Crystal	Space group	Method	Result
tetragonal LiMgSbO₄	#91	the RPA on formation and cohesion (on r2SCAN's orbitals)	formation energy by the RPA -2.23 eV per atom; cohesive energy by the RPA 4.42 eV per atom
trigonal NaSnSbTe₃	#156	r2SCAN+rVV10	formation energy -0.45 eV/atom